DFT results

α-cristobalite SiO2(101) with 4.9 single silanols per nm², etch step (*CH2)2(*O)SiF + HF(g) + H2O(g) → (*CH2)2SiF2 + *OH + H2O(g) (HF breaking the Si-O back bond, with H2O as the proton's relay; CH2 in place of two of the site's O neighbours), 1.63 nm² cell by r²SCAN+rVV10 -> Δμ per cell along the outward normal (final minus initial surface, any gaseous product removed) -0.08 e Å
Ge(100)(2×1) with two F atoms per dimer (one on each Ge), etch step (*Ge)2(*GeF)GeF + H(g) → (*Ge)2GeHF + *GeF• (H• breaking the Ge-Ge dimer bond), 1.28 nm² surface cell by r²SCAN+rVV10 -> out-of-plane dipole change per cell with the reaction products still adsorbed (relative to the surface before reaction, positive outwards) 0.37 e Å
Si(100)-(2×1) with a monolayer of hydrogen (one H on every dimerized Si), reaction Si-H* + Zr(NEtMe)4 → Si-NEtMe* + ZrH(NEtMe)3 (ligand's swap with surface hydrogen), 1.18 nm² supercell by r²SCAN+rVV10 (remark: crowded by its periodic images; the saddle covers only part of the step) -> change in outward dipole moment per cell from the initial surface to the transition state 0.46 e Å, Hirshfeld charge on the reacting Si atom in the transition state 0.10 e, Hirshfeld charge on the reacting H atom in the transition state -0.10 e, Hirshfeld charge on the reacting Zr atom in the transition state 0.90 e, Hirshfeld charge on the reacting N atom in the transition state -0.23 e
hydrogen-passivated Si0.5Ge0.5(100)-2×1 surface with a single H bonded to every dimer atom, etch step (*Si)GeF3 + HF(g) → *SiH + GeF4(g) (HF breaking the last Ge-Si back bond; once the site has reacted with 2 HF), Ge center with bond distances of 1.73, 1.75 and 1.75 Å to F and 2.39 Å to Si before reaction, 2.39 Å bond cleaved, 1.22 nm² simulation cell by r²SCAN+rVV10 (remark: one random arrangement of the alloy) -> change in outward dipole moment per cell from the initial surface to the transition state -0.08 e Å, Hirshfeld charge on the reacting Si atom at the transition state 0.04 e, Hirshfeld charge on the reacting Ge atom at the transition state 0.56 e, Hirshfeld charge on the reacting F atom at the transition state -0.16 e, Hirshfeld charge on the reacting H atom at the transition state 0.02 e
β-Si3N4(0001) surface with 6.0 NH2/nm² and 6.0 NH/nm², reaction N-H* + Pt(MeCp)Me3 → N-Pt(MeCp)Me2* + CH4 (first ligand exchange), 1.50 nm² supercell by r²SCAN+rVV10 -> reaction-induced change in the cell's outward surface dipole, with any gaseous byproduct removed, relative to the surface before the step 0.16 e Å